At the PBE level, a two-dimensional (2D) nanosheet of VWS2Se2 shows a density of states within about 0.2 eV of the Fermi energy of 0.584 states/eV per atom.
At the LDA level, TaNbTe4 in P-6m2 ((0001)-plane biaxial strain: +1%) shows a density of states within about 0.2 eV of the Fermi energy of 0.988 states/eV per atom.
According to r2SCAN, BaSrMo2O6 in P4/mmm (remark: doubtful) has a density of states within about 0.2 eV of the Fermi energy of 0.352 states/eV per atom.
According to LAK, ZrNbN2 in P4/mmm (-1% axial strain in the [001] direction) has a density of states within about 0.2 eV of the Fermi energy of 0.433 states/eV per atom.
According to r2SCAN, AuCu3Sn4 in P2/m has a density of states within about 0.2 eV of the Fermi energy of 0.302 states/eV per atom.
According to PBEsol, PtSn4 in Ccce (+1.5% axial strain in the [001] direction) has a density of states within about 0.2 eV of the Fermi energy of 0.302 states/eV per atom.
At the PBEsol level, a sheet of ReSeTe shows a density of states within about 0.2 eV of the Fermi energy of 0.790 states/eV per atom.
At the PBEsol level, TiSnS2Se2 in C2/m shows a density of states within about 0.2 eV of the Fermi energy of 0.299 states/eV per atom.
At the PBE level, face-centered cubic palladium shows a density of states within about 0.2 eV of the Fermi energy of 2.256 states/eV per atom, an average Fermi velocity of 2.737 10⁵ m/s, a Hill shear modulus of 44.32 GPa, an E_Hill of 122.4 GPa, a C11 of 204.5 GPa and a C12 of 154.9 GPa. When Pd (Fm-3m) is measured, the shear modulus is 46.15 GPa (cubic, 298 K), the Young's modulus is 113 GPa (polycrystal, 291 K, cast, static or longitudinal vibrations), the C11 is 234 GPa and the C12 is 174.15 GPa (single crystal, 220 K).
At the MS2 level, InBNAs in P3m1 shows a density of states within about 0.2 eV of the Fermi energy of 0.269 states/eV per atom.
At the LDA level, CoNi3Al4 in P4/mmm shows a density of states within about 0.2 eV of the Fermi energy of 0.470 states/eV per atom.
According to PW91, Ru3Ir2Co in P-3m1 has a density of states within about 0.2 eV of the Fermi energy of 1.063 states/eV per atom, a spin polarization near the Fermi level of -8.87 % and a largest atomic spin magnetic moment of 1.321 μ_B.
At the PBE+SOC level, selenium in Pm-3m shows a density of states within about 0.2 eV of the Fermi energy of 0.506 states/eV per atom and an average Fermi velocity of 15.23 10⁵ m/s.
According to PBEsol, Nd2HgGeO6 in P4/mmm (with the lattice vectors of Nd2HgSiO6) has a density of states within about 0.2 eV of the Fermi energy of 1.210 states/eV per atom, a spin polarization near the Fermi level of 97.17 % and a largest atomic spin magnetic moment of 3.154 μ_B.
According to PBEsol, Sr2MgReO6 in Fm-3m has a density of states within about 0.2 eV of the Fermi energy of 0.395 states/eV per atom, a spin polarization near the Fermi level of 58.43 % and a largest atomic spin magnetic moment of 0.582 μ_B.
According to LDA+SOC, AgIn in P-6m2 (+1.5% axial strain in the [11-20] direction) has a density of states within about 0.2 eV of the Fermi energy of 0.322 states/eV per atom and an average Fermi velocity of 10.76 10⁵ m/s.
According to r²SCAN+SOC, IrRhAg6 in P-6m2 has a density of states within about 0.2 eV of the Fermi energy of 0.797 states/eV per atom.
At the r2SCAN level, La2AuAgSb4 in P-4m2 shows a density of states within about 0.2 eV of the Fermi energy of 0.221 states/eV per atom.
According to PBEsol, PtPdGeSi in Pm (+0.8% axial strain in the [100] direction) has a density of states within about 0.2 eV of the Fermi energy of 0.276 states/eV per atom, a strain energy of 0.373 meV/atom and an applied uniaxial stress (σ > 0 for tension) of 1.118 GPa.
According to vdW-DF-C09, Hf5C2N3 in R-3m has a density of states within about 0.2 eV of the Fermi energy of 0.221 states/eV per atom.
At the PBE level, ScTaPd6 in P4/mmm (+3% axial strain in the [110] direction) (remark: doubtful) shows a density of states within about 0.2 eV of the Fermi energy of 0.254 states/eV per atom.
According to PBE+SOC, Ti4AlC2Sn in P-6m2 has a density of states within about 0.2 eV of the Fermi energy of 0.352 states/eV per atom.
At the rev-vdW-DF2 level, TiSnS4 in C2/m (with the lattice vectors of HfSnS4) shows a density of states within about 0.2 eV of the Fermi energy of 0.189 states/eV per atom.
According to PBEsol, antiperovskite Co3GaN (with the lattice vectors of Cr3GaN) has a density of states within about 0.2 eV of the Fermi energy of 0.639 states/eV per atom, a spin polarization near the Fermi level of -29.42 %, a Hill shear modulus of 88.21 GPa, an E_Hill of 226.6 GPa, a C11 of 322.6 GPa and a C12 of 101.2 GPa.
According to LDA, PtPd2Ni in Pmm2 has a density of states within about 0.2 eV of the Fermi energy of 1.865 states/eV per atom, an average Fermi velocity of 2.321 10⁵ m/s, a spin polarization near the Fermi level of -30.82 % and a largest atomic spin magnetic moment of 0.660 μ_B.
At the LDA level, B2 cobalt aluminide shows a density of states within about 0.2 eV of the Fermi energy of 0.435 states/eV per atom and an average Fermi velocity of 3.239 10⁵ m/s.
According to rSCAN, CrFe2 in Fmmm (remark: not the ground state; doubtful) has a density of states within about 0.2 eV of the Fermi energy of 0.687 states/eV per atom, an average Fermi velocity of 3.808 10⁵ m/s, a spin polarization near the Fermi level of 33.34 % and a largest atomic spin magnetic moment of 2.451 μ_B.
At the r²SCAN+rVV10 level, AuNiSn2 in P-3m1 shows a density of states within about 0.2 eV of the Fermi energy of 0.442 states/eV per atom and an average Fermi velocity of 7.575 10⁵ m/s.
At the PBEsol+SOC level, B2 InY in Pm-3m shows a density of states within about 0.2 eV of the Fermi energy of 0.540 states/eV per atom and an average Fermi velocity of 4.357 10⁵ m/s.
At the PBEsol level, β-MgPd3 in Pm-3m shows a density of states within about 0.2 eV of the Fermi energy of 0.994 states/eV per atom, an average Fermi velocity of 3.575 10⁵ m/s, a Hill shear modulus of 48.06 GPa, an E_Hill of 130.4 GPa, a C11 of 184.4 GPa and a C12 of 135.7 GPa.
According to PBEsol, antimony arsenide in R3m (remark: doubtful) has a density of states within about 0.2 eV of the Fermi energy of 0.072 states/eV per atom.
At the r2SCAN level, Ag2AuSn in Fm-3m (with the lattice vectors of Ag2NiSn) shows a density of states within about 0.2 eV of the Fermi energy of 0.235 states/eV per atom and an average Fermi velocity of 12.49 10⁵ m/s.